a-InGaZnO (In:Ga:Zn = 1:1:2), O atom (neighbours Zn at 1.90 Å (which has 4 O), Zn at 1.94 Å (4 O), Zn at 2.06 Å (4 O), In at 2.28 Å (4 O); 3.19 Å from the defect) at an O vacancy with one H 4.7 Å away (charge 0; as H on metal; the missing O was bonded to 1 In and 2 Zn; the metals nearest to the vacant site are In at 1.6 Å, Zn at 2.2 Å, Zn at 2.4 Å, Zn at 3.1 Å and Ga at 3.4 Å) by LAK on r²SCAN geometries (remark: a learned potential made the glass; it may ionize in a larger cell; this form is never the stable one in HSE06) -> s contribution to the local spin moment in the PAW sphere 0.007 electrons, p component of the local spin magnetization in the PAW sphere 0.078 electrons
a-InGaZnO (In:Ga:Zn = 4:1:1), O atom (neighbours Ga at 1.83 Å (which has 2 O), In at 2.07 Å (5 O), In at 2.08 Å (5 O); 2.58 Å from the defect) at an O vacancy holding one H (charge 0; as H on metal; the missing O was bonded to 3 In; nearest metals Ga at 2.0 Å, In at 2.3 Å, In at 2.3 Å, In at 2.6 Å and In at 3.7 Å) by HSE06 on r²SCAN geometries (remark: a learned potential made the glass; the structure isn't a minimum in HSE06; it may ionize in a larger cell; this form is never the stable one in HSE06) -> s contribution to the local spin moment in the PAW sphere 0.003 electrons, p component of the local spin magnetization in the PAW sphere 0.057 electrons
amorphous In-Zn oxide (In:Zn = 2:1), O atom (neighbours In at 2.14 Å (which has 5 O), In at 2.23 Å (6 O), In at 2.30 Å (6 O), In at 2.33 Å (4 O); 2.84 Å from the defect) at an O vacancy with one H 3.3 Å away (charge 0; as H on metal; the missing O was bonded to 1 In and 2 Zn; the metals nearest to the vacant site are In at 2.0 Å, In at 2.0 Å, In at 2.6 Å, In at 2.7 Å and In at 3.8 Å) by HSE06 on r²SCAN geometries (remark: a learned potential made the glass; it may ionize in a larger cell; this form is never the stable one in HSE06) -> s contribution to the local spin moment in the PAW sphere 0.006 electrons, p component of the local spin magnetization in the PAW sphere 0.045 electrons
amorphous In-Zn-O with In:Zn = 1:2, Zn atom (neighbours O at 1.87 and 1.90 Å; nearest metal Zn at 2.64 Å; 2.28 Å from the defect) with the most spin in its sphere at an O vacancy holding one H (charge 0; as H on metal; the missing O was bonded to 1 In and 3 Zn; nearest metals Zn at 2.0 Å, Zn at 2.3 Å, Zn at 2.3 Å, In at 2.4 Å and Zn at 2.7 Å) by LAK on r²SCAN geometries (remark: a learned potential made the glass; it may ionize in a larger cell; this form is never the stable one in HSE06) -> s contribution to the local spin moment in the PAW sphere 0.069 electrons, p component of the local spin magnetization in the PAW sphere 0.061 electrons, d-projected spin population within the atomic PAW sphere 0.013 electrons
amorphous Ga-Zn oxide (Ga:Zn = 2:1), O atom (neighbours Ga at 1.86 Å (which has 3 O), Zn at 1.92 Å (4 O), Ga at 1.94 Å (5 O); 4.65 Å from the defect) at an O vacancy holding one H (charge 0; as H on metal; the missing O was bonded to 3 Ga; nearest metals Ga at 2.2 Å, Ga at 2.3 Å, Ga at 2.4 Å, Ga at 2.7 Å and Zn at 3.0 Å) by LAK on r²SCAN geometries (remark: a learned potential made the glass; this form is never the stable one in HSE06) -> s contribution to the local spin moment in the PAW sphere 0.008 electrons, p component of the local spin magnetization in the PAW sphere 0.093 electrons
amorphous In-Ga-O with In:Ga = 1:1, Ga atom (neighbours O at 1.84, 1.90 and 1.91 Å; nearest metal In at 3.06 Å; 2.83 Å from the defect) with the most spin in its sphere at an O vacancy holding one H (charge 0; as H on metal; the missing O was bonded to 1 In and 2 Ga; nearest metals Ga at 1.8 Å, In at 2.1 Å, Ga at 2.8 Å, In at 3.5 Å and Ga at 3.7 Å) by LAK on r²SCAN geometries (remark: a learned potential made the glass; it may ionize in a larger cell; this form is never the stable one in HSE06) -> s contribution to the local spin moment in the PAW sphere 0.189 electrons, p component of the local spin magnetization in the PAW sphere 0.131 electrons, d-projected spin population within the atomic PAW sphere -0.006 electrons
a-InGaZnO (In:Ga:Zn = 5:1:6), Zn atom (neighbours O at 1.98, 1.99 and 2.04 Å; H at 1.72 Å; nearest metal Zn at 2.95 Å; 1.72 Å from the defect) at an O vacancy holding one H (charge 0; as H on metal; the missing O was bonded to 1 In, 1 Ga and 2 Zn; nearest metals Ga at 1.6 Å, In at 2.0 Å, Zn at 2.6 Å, Zn at 2.7 Å and Zn at 2.7 Å) by LAK on r²SCAN geometries (remark: a learned potential made the glass; it may ionize in a larger cell; this form is never the stable one in HSE06) -> s contribution to the local spin moment in the PAW sphere 0.007 electrons, p component of the local spin magnetization in the PAW sphere 0.010 electrons, d-projected spin population within the atomic PAW sphere 0.004 electrons
amorphous In-Ga-Zn oxide (In:Ga:Zn = 5:1:3), H atom (neighbours In at 1.85 Å (which has 4 O); nearest O at 2.59 and 2.70 Å) at an O vacancy with one H 2.3 Å away (charge 0; as H on metal; the missing O was bonded to 3 In and 1 Zn; the metals nearest to the vacant site are In at 1.9 Å, In at 2.0 Å, In at 2.7 Å, Zn at 2.7 Å and In at 3.4 Å) by LAK on r²SCAN geometries (remark: a learned potential made the glass; the structure isn't a minimum in HSE06; this form is never the stable one in HSE06) -> s contribution to the local spin moment in the PAW sphere 0.022 electrons
InGaZnO$_4$ (amorphous, quench rate = 3 K/ps), Zn atom (neighbours O at 1.88, 1.96 and 1.97 Å; nearest metal Zn at 2.87 Å; 2.32 Å from the defect) at an O vacancy with one H 4.1 Å away (charge 0; as H on metal; the missing O was bonded to 1 In, 1 Ga and 1 Zn; the metals nearest to the vacant site are In at 2.2 Å, Zn at 2.3 Å, In at 2.5 Å, Zn at 2.5 Å and Zn at 3.2 Å) by LAK on r²SCAN geometries (remark: a learned potential made the glass; the structure isn't a minimum in HSE06; it may ionize in a larger cell; this form is never the stable one in HSE06) -> s contribution to the local spin moment in the PAW sphere 0.008 electrons, p component of the local spin magnetization in the PAW sphere 0.006 electrons, d-projected spin population within the atomic PAW sphere 0.008 electrons
amorphous In-Ga-Zn oxide (In:Ga:Zn = 4:2:3), In atom (neighbours O at 2.09, 2.10, 2.11, 2.23 and 2.38 Å; nearest metal In at 3.33 Å; 7.32 Å from the defect) at an O vacancy holding one H (charge 0; as H on metal; the missing O was bonded to 3 In; nearest metals In at 2.1 Å, In at 2.2 Å, In at 2.3 Å, Ga at 3.0 Å and Zn at 3.4 Å) by DFT-r2SCAN (remark: a learned potential made the glass; it may ionize in a larger cell; this form is never the stable one in HSE06) -> s contribution to the local spin moment in the PAW sphere 0.003 electrons, p component of the local spin magnetization in the PAW sphere 0.000 electrons, d-projected spin population within the atomic PAW sphere 0.000 electrons
amorphous In-Ga-Zn oxide (In:Ga:Zn = 2:3:1), Ga atom (neighbours O at 1.87, 1.87 and 1.99 Å; nearest metal Ga at 2.82 Å; 1.98 Å from the defect) with the most spin in its sphere at an O vacancy holding one H (charge 0; as H on metal; the missing O was bonded to 2 In and 2 Ga; nearest metals Ga at 2.0 Å, Ga at 2.0 Å, In at 2.5 Å, In at 2.5 Å and In at 3.5 Å) by HSE06 on r²SCAN geometries (remark: a learned potential made the glass; this form is never the stable one in HSE06) -> s contribution to the local spin moment in the PAW sphere 0.164 electrons, p component of the local spin magnetization in the PAW sphere 0.127 electrons, d-projected spin population within the atomic PAW sphere 0.003 electrons
amorphous Ga-Zn-O with Ga:Zn = 1:2, Ga atom (neighbours O at 1.83, 1.86, 2.00 and 2.19 Å; H at 1.67 Å; nearest metal Ga at 2.96 Å; 1.67 Å from the defect) at an O vacancy holding one H (charge 0; as H on metal; the missing O was bonded to 2 Ga and 1 Zn; nearest metals Zn at 1.7 Å, Ga at 2.1 Å, Ga at 2.1 Å, Ga at 3.4 Å and Zn at 3.4 Å) by HSE06 on r²SCAN geometries (remark: a learned potential made the glass; it may ionize in a larger cell; this form is never the stable one in HSE06) -> s contribution to the local spin moment in the PAW sphere 0.020 electrons, p component of the local spin magnetization in the PAW sphere 0.029 electrons, d-projected spin population within the atomic PAW sphere 0.005 electrons
amorphous In-Ga oxide (In:Ga = 1:2), In atom (neighbours O at 2.11, 2.13, 2.25, 2.26, 2.27 and 2.50 Å; nearest metal Ga at 3.10 Å; 4.33 Å from the defect) at an O vacancy holding one H (charge 0; as H on metal; the missing O was bonded to 4 Ga; nearest metals Ga at 1.7 Å, Ga at 2.0 Å, Ga at 2.1 Å, Ga at 2.1 Å and Ga at 3.3 Å) by LAK on r²SCAN geometries (remark: a learned potential made the glass; this form is never the stable one in HSE06) -> s contribution to the local spin moment in the PAW sphere 0.006 electrons, p component of the local spin magnetization in the PAW sphere 0.003 electrons, d-projected spin population within the atomic PAW sphere 0.001 electrons
a-InGaZnO (In:Ga:Zn = 2:1:2), O atom (neighbours Zn at 1.95 Å (which has 5 O), In at 2.04 Å (5 O), In at 2.10 Å (4 O); 2.86 Å from the defect) at an O vacancy holding one H (charge 0; as H on metal; the missing O was bonded to 2 In and 1 Zn; nearest metals Zn at 1.8 Å, In at 2.2 Å, In at 2.3 Å, Zn at 2.9 Å and Ga at 3.5 Å) by HSE06 on r²SCAN geometries (remark: a learned potential made the glass; it may ionize in a larger cell; this form is never the stable one in HSE06) -> s contribution to the local spin moment in the PAW sphere 0.008 electrons, p component of the local spin magnetization in the PAW sphere 0.077 electrons
amorphous Ga-Zn-O with Ga:Zn = 5:1, H atom (neighbours Ga at 1.68 Å (which has 4 O), Zn at 1.76 Å (4 O); nearest O at 2.43 and 2.51 Å) at an O vacancy with one H 2.3 Å away (charge 0; as H on metal; the missing O was bonded to 3 Ga; the metals nearest to the vacant site are Ga at 1.8 Å, Ga at 2.0 Å, Ga at 2.2 Å, Ga at 3.1 Å and Zn at 3.4 Å) by DFT-r2SCAN (remark: a learned potential made the glass; this form is never the stable one in HSE06) -> s contribution to the local spin moment in the PAW sphere 0.013 electrons
amorphous In-Ga-Zn oxide (In:Ga:Zn = 3:1:2), O atom (neighbours Ga at 1.85 Å (which has 3 O), Zn at 1.99 Å (4 O), In at 2.22 Å (6 O); 2.9 Å from the defect) at an O vacancy with one H 3.6 Å away (charge 0; as H on metal; the missing O was bonded to 3 In and 1 Ga; the metals nearest to the vacant site are Zn at 1.7 Å, Ga at 1.8 Å, In at 2.5 Å, Zn at 2.9 Å and Zn at 3.5 Å) by DFT-r2SCAN (remark: a learned potential made the glass; this form is never the stable one in HSE06) -> s contribution to the local spin moment in the PAW sphere 0.006 electrons, p component of the local spin magnetization in the PAW sphere 0.052 electrons
amorphous In-Ga-Zn oxide (In:Ga:Zn = 2:1:1), O atom (neighbours Zn at 1.93 Å (which has 3 O), In at 2.07 Å (4 O), In at 2.14 Å (6 O); 2.59 Å from the defect) at an O vacancy with one H 2.0 Å away (charge 0; as H on metal; the missing O was bonded to 1 In, 1 Ga and 1 Zn; the metals nearest to the vacant site are Ga at 1.7 Å, In at 2.3 Å, Zn at 2.6 Å, Zn at 2.9 Å and Ga at 3.4 Å) by LAK on r²SCAN geometries (remark: a learned potential made the glass; this form is never the stable one in HSE06) -> s contribution to the local spin moment in the PAW sphere 0.003 electrons, p component of the local spin magnetization in the PAW sphere 0.058 electrons
amorphous In-Ga-O with In:Ga = 1:5, Ga atom (neighbours O at 1.90, 1.91, 1.97, 2.00 and 2.03 Å; H at 2.02 Å; nearest metal Ga at 2.81 Å; 1.86 Å from the defect) at an O vacancy holding one H (charge 0; as H on metal; the missing O was bonded to 3 Ga; nearest metals Ga at 1.9 Å, Ga at 1.9 Å, Ga at 2.5 Å, Ga at 3.3 Å and Ga at 3.5 Å) by DFT-r2SCAN (remark: a learned potential made the glass; this form is never the stable one in HSE06) -> s contribution to the local spin moment in the PAW sphere 0.004 electrons, p component of the local spin magnetization in the PAW sphere 0.004 electrons, d-projected spin population within the atomic PAW sphere 0.002 electrons
a-InGaZnO (In:Ga:Zn = 10:1:1), O atom (neighbours In at 2.16 Å (which has 5 O), In at 2.30 Å (6 O), In at 2.30 Å (4 O), In at 2.40 Å (5 O), In at 2.48 Å (5 O); 2.68 Å from the defect) at an O vacancy holding one H (charge 0; as H on metal; the missing O was bonded to 2 In and 1 Ga; nearest metals Ga at 2.1 Å, In at 2.4 Å, In at 2.8 Å, In at 3.2 Å and In at 3.5 Å) by LAK on r²SCAN geometries (remark: a learned potential made the glass; it may ionize in a larger cell; this form is never the stable one in HSE06) -> s contribution to the local spin moment in the PAW sphere 0.006 electrons, p component of the local spin magnetization in the PAW sphere 0.046 electrons
amorphous In-Ga-Zn oxide (In:Ga:Zn = 1:2:1), O atom (neighbours Ga at 1.93 Å (which has 4 O), Ga at 1.97 Å (4 O), In at 2.34 Å (5 O), In at 2.36 Å (6 O); 3.12 Å from the defect) at an O vacancy holding one H (charge 0; as H on metal; the missing O was bonded to 1 In, 1 Ga and 1 Zn; nearest metals Zn at 1.7 Å, Ga at 2.0 Å, In at 2.6 Å, Ga at 3.1 Å and Ga at 3.3 Å) by LAK on r²SCAN geometries (remark: a learned potential made the glass; it may ionize in a larger cell; this form is never the stable one in HSE06) -> s contribution to the local spin moment in the PAW sphere 0.005 electrons, p component of the local spin magnetization in the PAW sphere 0.040 electrons
amorphous In-Ga-O with In:Ga = 2:1, In atom (neighbours O at 2.06, 2.10, 2.16 and 2.16 Å; nearest metal In at 3.18 Å; 2.01 Å from the defect) at an O vacancy (charge +1; the missing O was bonded to 2 In and 1 Ga; nearest metals In at 2.0 Å, Ga at 2.0 Å, In at 2.0 Å, In at 3.5 Å and In at 3.9 Å) by HSE06 on r²SCAN geometries (remark: a learned potential made the glass; the structure isn't a minimum in HSE06; it may ionize in a larger cell; this form is never the stable one in HSE06) -> s contribution to the local spin moment in the PAW sphere 0.062 electrons, p component of the local spin magnetization in the PAW sphere 0.034 electrons, d-projected spin population within the atomic PAW sphere 0.008 electrons
amorphous Ga$_2$O$_3$, Ga atom (neighbours O at 1.83, 1.88, 1.89 and 1.89 Å; H at 2.19 Å; nearest metal Ga at 2.82 Å; 2.07 Å from the defect) at an O vacancy holding one H (charge 0; as H on metal; the missing O was bonded to 3 Ga; nearest metals Ga at 1.9 Å, Ga at 2.1 Å, Ga at 2.1 Å, Ga at 3.1 Å and Ga at 3.6 Å) by DFT-r2SCAN (remark: a learned potential made the glass; this form is never the stable one in HSE06) -> s contribution to the local spin moment in the PAW sphere 0.014 electrons, p component of the local spin magnetization in the PAW sphere 0.008 electrons, d-projected spin population within the atomic PAW sphere 0.000 electrons
amorphous In-Ga oxide (In:Ga = 3:1), H atom (neighbours Ga at 1.68 Å (which has 4 O), In at 1.88 Å (4 O); nearest O at 2.43 and 2.44 Å) at an O vacancy with one H 3.4 Å away (charge 0; as H on metal; the missing O was bonded to 2 In and 1 Ga; the metals nearest to the vacant site are In at 2.0 Å, In at 2.1 Å, In at 3.4 Å, In at 3.5 Å and In at 3.7 Å) by DFT-r2SCAN (remark: a learned potential made the glass; this form is never the stable one in HSE06) -> s contribution to the local spin moment in the PAW sphere 0.003 electrons
a-InGaZnO (In:Ga:Zn = 1:3:6), O atom (neighbours Zn at 2.00 Å (which has 4 O), Zn at 2.04 Å (5 O), In at 2.28 Å (5 O), Zn at 2.37 Å (4 O), In at 2.53 Å (5 O); 2.25 Å from the defect) at an O vacancy with one H 2.8 Å away (charge 0; as H on metal; the missing O was bonded to 2 In, 1 Ga and 1 Zn; the metals nearest to the vacant site are In at 1.2 Å, Zn at 1.9 Å, Ga at 2.5 Å, In at 3.2 Å and Zn at 3.4 Å) by LAK on r²SCAN geometries (remark: a learned potential made the glass; it may ionize in a larger cell; this form is never the stable one in HSE06) -> s contribution to the local spin moment in the PAW sphere 0.013 electrons, p component of the local spin magnetization in the PAW sphere 0.071 electrons
a-InGaZnO (In:Ga:Zn = 1:4:1), Ga atom (neighbours O at 1.87, 1.87, 1.89, 2.00 and 2.26 Å; nearest metal Ga at 3.09 Å; 4.48 Å from the defect) at an O vacancy with one H 2.3 Å away (charge 0; as H on metal; the missing O was bonded to 1 In and 2 Ga; the metals nearest to the vacant site are Ga at 1.7 Å, Ga at 2.0 Å, In at 2.2 Å, Zn at 3.1 Å and Ga at 3.2 Å) by LAK on r²SCAN geometries (remark: a learned potential made the glass; this form is never the stable one in HSE06) -> s contribution to the local spin moment in the PAW sphere 0.004 electrons, p component of the local spin magnetization in the PAW sphere 0.002 electrons, d-projected spin population within the atomic PAW sphere 0.001 electrons
a-InGaZnO (In:Ga:Zn = 2:1:3), H atom (neighbours Zn at 1.66 Å (which has 2 O), In at 1.79 Å (5 O); nearest O at 2.62 and 2.64 Å) at an O vacancy with one H 3.0 Å away (charge 0; as H on metal; the missing O was bonded to 2 In and 2 Zn; the metals nearest to the vacant site are In at 1.8 Å, Zn at 2.1 Å, Zn at 2.1 Å, Zn at 2.5 Å and Zn at 3.4 Å) by LAK on r²SCAN geometries (remark: a learned potential made the glass; the structure isn't a minimum in HSE06; this form is never the stable one in HSE06) -> s contribution to the local spin moment in the PAW sphere 0.005 electrons
amorphous In-Zn-O with In:Zn = 5:1, In atom (neighbours O at 2.10, 2.16, 2.19 and 2.20 Å; nearest metal In at 3.16 Å; 1.99 Å from the defect) with the most spin in its sphere at an O vacancy with one H 2.6 Å away (charge 0; as H on metal; the missing O was bonded to 3 In; the metals nearest to the vacant site are In at 2.0 Å, In at 2.1 Å, In at 2.3 Å, Zn at 3.3 Å and Zn at 3.3 Å) by HSE06 on r²SCAN geometries (remark: a learned potential made the glass; it may ionize in a larger cell; this form is never the stable one in HSE06) -> s contribution to the local spin moment in the PAW sphere 0.129 electrons, p component of the local spin magnetization in the PAW sphere 0.069 electrons, d-projected spin population within the atomic PAW sphere 0.004 electrons
amorphous In-Zn-O with In:Zn = 1:5, Zn atom (neighbours O at 1.88, 1.93 and 2.02 Å; nearest metal In at 2.79 Å; 2.87 Å from the defect) at an O vacancy holding one H (charge 0; as H on metal; the missing O was bonded to 2 In and 1 Zn; nearest metals Zn at 2.0 Å, In at 2.1 Å, In at 2.6 Å, Zn at 2.8 Å and Zn at 3.0 Å) by DFT-r2SCAN (remark: a learned potential made the glass; it may ionize in a larger cell; this form is never the stable one in HSE06) -> s contribution to the local spin moment in the PAW sphere 0.045 electrons, p component of the local spin magnetization in the PAW sphere 0.056 electrons, d-projected spin population within the atomic PAW sphere 0.010 electrons
amorphous Ga-Zn oxide (Ga:Zn = 1:5), Zn atom (neighbours O at 1.95, 1.97 and 1.98 Å; H at 1.68 Å; nearest metal Zn at 2.96 Å; 1.68 Å from the defect) at an O vacancy holding one H (charge 0; as H on metal; the missing O was bonded to 4 Zn; nearest metals Zn at 2.0 Å, Zn at 2.0 Å, Zn at 2.1 Å, Zn at 2.3 Å and Zn at 3.5 Å) by HSE06 on r²SCAN geometries (remark: a learned potential made the glass; it may ionize in a larger cell; this form is never the stable one in HSE06) -> s contribution to the local spin moment in the PAW sphere 0.006 electrons, p component of the local spin magnetization in the PAW sphere 0.008 electrons, d-projected spin population within the atomic PAW sphere 0.003 electrons
amorphous In-Ga-Zn oxide (In:Ga:Zn = 1:1:4), O atom (neighbours Zn at 1.93 Å (which has 3 O), Zn at 2.04 Å (4 O), Zn at 2.06 Å (5 O), In at 2.09 Å (5 O); 2.81 Å from the defect) at an O vacancy with one H 2.3 Å away (charge 0; as H on metal; the missing O was bonded to 1 In and 3 Zn; the metals nearest to the vacant site are Zn at 1.7 Å, Zn at 1.8 Å, Zn at 1.8 Å, In at 2.3 Å and Ga at 3.6 Å) by LAK on r²SCAN geometries (remark: a learned potential made the glass; it may ionize in a larger cell; this form is never the stable one in HSE06) -> s contribution to the local spin moment in the PAW sphere 0.005 electrons, p component of the local spin magnetization in the PAW sphere 0.054 electrons